{"formula": "(110)Si/SiO2 structure", "case": "Si atom (bonded to 1 O at 1.88 Å and 3 Si at 2.34 to 2.37 Å; 2.5 Å from the defect's centre; 0.8 Å into the Si from the interface) at interstitial H (charge +1; 1.3 Å into the amorphous SiO2 from the interface) in a stack", "xc": "r2SCAN ΔSCF on HSE06 geometries", "remark": "atoms' shifts narrowly missed their lab check; one small model of the interface; the frozen core made Si's shifts 12% too large in test molecules", "Si 2p binding energy minus its mean over interior atoms of the silicon without the defect [eV]": 1.55}